First-principles data

In the lab, AgF2 (Pbca) shows a formation enthalpy of -360 kJ/mol (298 K). When AgF2 [Pbcn, no. 60] is calculated with r²SCAN+rVV10, the formation energy per atom is -1.3 eV per atom.
We ran the study of adsorption in HSE06 (starting from r²SCAN's structures) on a (110) slab of Mg2S2SeZn [Cmc21, no. 36] and found that its Ead of H using HSE06 is 2.10 eV.
We ran DFT-r2SCAN on SnYZn [P63/mmc, no. 194] and found that its shear modulus μ is 49 GPa and its modulus of elasticity in tension is 120 GPa.
We ran DFT-r2SCAN on PtGeSe [Pca21] (temperature: 300, carriers: electrons, doping: 19) and found that its ratio of the maximum n-type power factor along the best axis to the worst-axis power factor at the same carrier concentration (AMSET, 300 K) is 1.5, its electron DP constant is 5.3 eV and its high-frequency dielectric constant used as input to AMSET is 18.8.
When a neutral N vacancy in HfN4Y3 [Cmmm, no. 65] (N-rich) is calculated with DFT-r2SCAN, the defect formation enthalpy ΔHf is 4.3 eV.
When Al4FeTh [Cmcm, no. 63] is calculated with DFT-r2SCAN, the mean formation energy of a set of vacancies is 1.36 eV.
We ran HSE06 with spin-orbit coupling on Rb2Se4Te [C2/m, no. 12] and found that its Eg,dir − Eg (HSE06+SOC) is 0.14 eV and its decrease in the HSE06 bandgap on including SOC is 0.04 eV.
When ordered Mg0.75Zn0.25S [P-43m, no. 215] is calculated with r²SCAN+rVV10, the mass density is 2.56 g cm⁻³, the energy relative to competing phases is 54 meV per atom and the cohesive energy of the solid is 3.89 eV per atom.
We ran band alignment (HSE06, as a correction to r²SCAN+rVV10) on a (11-1) slab of BaCu2O10PtSr2Y2 [Cm, no. 8] and found that its lowest carrier injection barrier from InP calculated with the HSE06 hybrid functional is -0.44 eV, its hole barrier height Φh from InP (HSE06, most stable facet) is -0.44 eV and its E_CBM − E_CBM(InP) for the most stable facet in HSE06 is 2.53 eV.
When GaGdZn [P63/mmc, no. 194] is calculated with DFT-r2SCAN, the mass density is 7.92 g cm⁻³, the energy relative to competing phases is 19 meV per atom, the cohesive energy of the solid is 3.39 eV per atom and the DOS(EF) is 0.52 per eV per atom.
Measurements on CaO2 (I4/mmm) find a density of 3.23 g/cm³. We ran r²SCAN0 on CaO2 [C2/c, no. 15] and found that its calculated min. direct gap is 6.86 eV and its mass density is 3.25 g cm⁻³.
We ran r²SCAN+rVV10 on Sb3O2Se3 [I4/mmm] and found that its net magnetic moment μ is 0.0 μB/atom.